{"compound": "Sr2Mg2HfScPt4", "space_group": "C222", "method": "r2SCAN", "calculated density [g/cm3]": 9.082, "mean nearest-neighbour (NN) spacing [angstrom]": 2.813, "lattice constant a [angstrom]": 6.160, "lattice parameter b [angstrom]": 11.83, "lattice parameter c [angstrom]": 6.161, "mean separation ⟨d⟩ between scandium and its 4 closest neighbors [angstrom]": 2.738}
{"compound": "NaN3", "space_group": "I4/mcm", "measured": "NaN3 (hexagonal, R-3m): density 1.853 g/cm³", "method": "r2SCAN", "calculated density [g/cm3]": 2.170, "mean nearest-neighbour (NN) spacing [angstrom]": 1.546, "lattice constant a [angstrom]": 5.681, "lattice parameter c [angstrom]": 6.166, "⟨dNN⟩ (Na site, 8-fold coordination) [angstrom]": 2.666}
{"compound": "Eu2GaAl", "space_group": "R3m", "method": "rVV10", "calculated density [g/cm3]": 5.854, "mean nearest-neighbour (NN) spacing [angstrom]": 2.885, "lattice constant a [angstrom]": 4.518, "lattice parameter c [angstrom]": 19.28, "⟨dNN⟩ (Eu site, 6-fold coordination) [angstrom]": 3.263}
{"compound": "GaAl3N3P", "space_group": "P3m1", "method": "r²SCAN+rVV10", "calculated density [g/cm3]": 3.491, "mean nearest-neighbour (NN) spacing [angstrom]": 1.948, "lattice constant a [angstrom]": 3.035, "lattice parameter c [angstrom]": 13.34, "⟨dNN⟩ (P site, 7-fold coordination) [angstrom]": 2.947}
{"compound": "KRb2InF4", "space_group": "Pm", "method": "PBEsol", "calculated density [g/cm3]": 3.929, "mean nearest-neighbour (NN) spacing [angstrom]": 2.517, "lattice constant a [angstrom]": 5.640, "lattice parameter b [angstrom]": 5.311, "lattice parameter c [angstrom]": 5.658, "conventional-cell β [°]": 91.81}
{"compound": "RhAg5", "space_group": "P4/mmm", "method": "r2SCAN", "calculated density [g/cm3]": 10.69, "mean nearest-neighbour (NN) spacing [angstrom]": 2.829, "lattice constant a [angstrom]": 2.831, "lattice parameter c [angstrom]": 12.45, "⟨dNN⟩ (Ag site, 12-fold coordination) [angstrom]": 2.874}
{"compound": "AgIn2SnBi", "space_group": "P3m1", "method": "r2SCAN", "calculated density [g/cm3]": 8.009, "mean nearest-neighbour (NN) spacing [angstrom]": 2.905, "lattice constant a [angstrom]": 4.567, "lattice parameter c [angstrom]": 7.636, "⟨dNN⟩ (Ag site, 7-fold coordination) [angstrom]": 2.908}
{"compound": "HfV2S2Se4", "space_group": "P3m1", "method": "r²SCAN+rVV10", "calculated density [g/cm3]": 5.760, "mean nearest-neighbour (NN) spacing [angstrom]": 2.499, "lattice constant a [angstrom]": 3.506, "lattice parameter c [angstrom]": 17.89, "⟨dNN⟩ (V site, 6-fold coordination) [angstrom]": 2.491}
{"compound": "SnHf4O9", "space_group": "C2", "method": "r2SCAN", "calculated density [g/cm3]": 7.253, "mean nearest-neighbour (NN) spacing [angstrom]": 1.986, "lattice constant a [angstrom]": 8.127, "lattice parameter b [angstrom]": 11.83, "lattice parameter c [angstrom]": 5.399, "conventional-cell β [°]": 120.5}
{"compound": "InGaAl3Sb5", "space_group": "Imm2", "method": "r2SCAN", "calculated density [g/cm3]": 4.761, "mean nearest-neighbour (NN) spacing [angstrom]": 2.692, "lattice constant a [angstrom]": 4.422, "lattice parameter b [angstrom]": 4.426, "lattice parameter c [angstrom]": 31.16, "⟨dNN⟩ (Sb site, 4-fold coordination) [angstrom]": 2.706}
{"compound": "VMnIn2", "space_group": "F-43m", "method": "r2SCAN", "calculated density [g/cm3]": 7.045, "mean nearest-neighbour (NN) spacing [angstrom]": 2.950, "lattice constant a [angstrom]": 6.814, "⟨dNN⟩ (In site, 8-fold coordination) [angstrom]": 2.950}
{"compound": "MgYCu2", "space_group": "Fm-3m", "method": "r2SCAN", "calculated density [g/cm3]": 5.508, "mean nearest-neighbour (NN) spacing [angstrom]": 2.865, "lattice constant a [angstrom]": 6.617, "⟨dNN⟩ (Cu site, 8-fold coordination) [angstrom]": 2.865}
{"compound": "MoCu", "space_group": "Pmma", "method": "r2SCAN", "calculated density [g/cm3]": 9.736, "mean nearest-neighbour (NN) spacing [angstrom]": 2.602, "lattice constant a [angstrom]": 4.362, "lattice parameter b [angstrom]": 2.626, "lattice parameter c [angstrom]": 4.750, "⟨dNN⟩ (Cu site, 12-fold coordination) [angstrom]": 2.677}
{"compound": "In4BiSb3", "space_group": "I4mm", "method": "PBEsol", "calculated density [g/cm3]": 7.660, "mean nearest-neighbour (NN) spacing [angstrom]": 3.019, "lattice constant a [angstrom]": 6.816, "lattice parameter c [angstrom]": 9.646, "mean separation ⟨d⟩ between bismuth and its 4 closest neighbors [angstrom]": 3.074, "mean separation ⟨d⟩ between antimony and its 4 closest neighbors [angstrom]": 3.013}
{"compound": "RbNaSn2Cl6", "space_group": "R3", "method": "r2SCAN", "calculated density [g/cm3]": 2.845, "mean nearest-neighbour (NN) spacing [angstrom]": 2.682, "lattice constant a [angstrom]": 7.797, "lattice parameter c [angstrom]": 18.57, "⟨dNN⟩ (Rb site, 6-fold coordination) [angstrom]": 3.291}
{"compound": "TiIrCu", "space_group": "Cmcm", "method": "r2SCAN", "calculated density [g/cm3]": 11.62, "mean nearest-neighbour (NN) spacing [angstrom]": 2.535, "lattice constant a [angstrom]": 4.186, "lattice parameter b [angstrom]": 8.535, "lattice parameter c [angstrom]": 4.857, "⟨dNN⟩ (Ti site, 15-fold coordination) [angstrom]": 2.917}
{"compound": "HfReS2Te2", "space_group": "P3m1", "method": "rVV10", "calculated density [g/cm3]": 7.760, "mean nearest-neighbour (NN) spacing [angstrom]": 2.614, "lattice constant a [angstrom]": 3.618, "lattice parameter c [angstrom]": 12.91, "⟨dNN⟩ (Re site, 6-fold coordination) [angstrom]": 2.609}
{"compound": "SrPdNiZn", "space_group": "R3m", "method": "r2SCAN", "calculated density [g/cm3]": 6.306, "mean nearest-neighbour (NN) spacing [angstrom]": 2.606, "lattice constant a [angstrom]": 4.301, "lattice parameter c [angstrom]": 15.68, "⟨dNN⟩ (Pd site, 6-fold coordination) [angstrom]": 2.505}
{"compound": "NbRuIrCu", "space_group": "Pmmm", "method": "r2SCAN", "calculated density [g/cm3]": 13.15, "mean nearest-neighbour (NN) spacing [angstrom]": 2.669, "lattice constant a [angstrom]": 3.618, "lattice parameter b [angstrom]": 3.923, "lattice parameter c [angstrom]": 4.002, "⟨dNN⟩ (Cu site, 12-fold coordination) [angstrom]": 2.723}
{"compound": "TaWV2Ge2", "space_group": "P4mm", "method": "r2SCAN", "calculated density [g/cm3]": 11.44, "mean nearest-neighbour (NN) spacing [angstrom]": 2.564, "mean separation ⟨d⟩ between tantalum and its 5 closest neighbors [angstrom]": 2.623, "mean separation ⟨d⟩ between tungsten and its 5 closest neighbors [angstrom]": 2.623}
{"compound": "Li2MgCl4", "space_group": "Cmmm", "method": "r2SCAN", "calculated density [g/cm3]": 2.187, "mean nearest-neighbour (NN) spacing [angstrom]": 2.515, "lattice constant a [angstrom]": 7.278, "lattice parameter b [angstrom]": 10.35, "lattice parameter c [angstrom]": 3.629, "mean separation ⟨d⟩ between chlorine and its 4 closest neighbors [angstrom]": 2.547}
{"compound": "BaSrCuSb2", "space_group": "Cmc2_1", "method": "r2SCAN", "calculated density [g/cm3]": 5.330, "mean nearest-neighbour (NN) spacing [angstrom]": 2.967, "lattice constant a [angstrom]": 4.699, "lattice parameter b [angstrom]": 17.84, "lattice parameter c [angstrom]": 7.911, "⟨dNN⟩ (Cu site, 4-fold coordination) [angstrom]": 2.756}
{"compound": "Pb2Sn2Te2SSe", "space_group": "Cm", "method": "r2SCAN", "calculated density [g/cm3]": 6.841, "mean nearest-neighbour (NN) spacing [angstrom]": 2.906, "lattice constant a [angstrom]": 14.61, "lattice parameter b [angstrom]": 4.405, "lattice parameter c [angstrom]": 7.806, "conventional-cell β [°]": 100.3}
{"compound": "CsSnO6I", "space_group": "P312", "method": "HSE06", "calculated density [g/cm3]": 4.740, "mean nearest-neighbour (NN) spacing [angstrom]": 2.039, "lattice constant a [angstrom]": 5.305, "lattice parameter c [angstrom]": 6.820, "⟨dNN⟩ (Sn site, 6-fold coordination) [angstrom]": 2.071}
{"compound": "Ge4SSeTe2", "space_group": "R-3m", "method": "r2SCAN", "calculated density [g/cm3]": 5.759, "mean nearest-neighbour (NN) spacing [angstrom]": 2.834, "lattice constant a [angstrom]": 4.068, "lattice parameter c [angstrom]": 39.63, "⟨dNN⟩ (Ge site, 6-fold coordination) [angstrom]": 2.874}
{"compound": "RbBaBi", "space_group": "P4/nmm", "method": "r2SCAN", "calculated density [g/cm3]": 4.447, "mean nearest-neighbour (NN) spacing [angstrom]": 3.693, "lattice constant a [angstrom]": 6.098, "lattice parameter c [angstrom]": 8.672, "⟨dNN⟩ (Bi site, 8-fold coordination) [angstrom]": 3.748}
{"compound": "Cd2SnSeS3", "space_group": "Cm", "method": "r2SCAN", "calculated density [g/cm3]": 4.458, "mean nearest-neighbour (NN) spacing [angstrom]": 2.466, "lattice constant a [angstrom]": 8.389, "lattice parameter b [angstrom]": 8.496, "lattice parameter c [angstrom]": 6.807, "conventional-cell β [°]": 127.2}
{"compound": "BaP", "space_group": "P-62m", "method": "r2SCAN", "calculated density [g/cm3]": 4.163, "mean nearest-neighbour (NN) spacing [angstrom]": 2.757, "lattice constant a [angstrom]": 8.514, "lattice parameter c [angstrom]": 6.416, "⟨dNN⟩ (Ba site, 6-fold coordination) [angstrom]": 3.302}
{"compound": "Co7Al2", "space_group": "P-3m1", "method": "PBEsol", "calculated density [g/cm3]": 7.869, "mean nearest-neighbour (NN) spacing [angstrom]": 2.408, "lattice constant a [angstrom]": 3.948, "lattice parameter c [angstrom]": 7.291, "mean radius of the first coordination shell around the cobalt site [angstrom]": 2.491}
{"compound": "Mg2LaNbO6", "space_group": "I4/m", "method": "HSE06", "calculated density [g/cm3]": 4.560, "mean nearest-neighbour (NN) spacing [angstrom]": 2.070, "lattice constant a [angstrom]": 5.790, "lattice parameter c [angstrom]": 8.177, "⟨dNN⟩ (Mg site, 8-fold coordination) [angstrom]": 2.649}
{"compound": "NaZnAs", "space_group": "P-6m2", "method": "r2SCAN", "calculated density [g/cm3]": 4.004, "mean nearest-neighbour (NN) spacing [angstrom]": 2.693, "lattice constant a [angstrom]": 4.134, "lattice parameter c [angstrom]": 4.576, "⟨dNN⟩ (Zn site, 3-fold coordination) [angstrom]": 2.387}
{"compound": "Al3GaP2Bi2", "space_group": "C2", "method": "HSE06", "calculated density [g/cm3]": 5.143, "mean nearest-neighbour (NN) spacing [angstrom]": 2.475, "lattice constant a [angstrom]": 13.07, "lattice parameter b [angstrom]": 5.909, "lattice parameter c [angstrom]": 5.910, "conventional-cell β [°]": 116.8}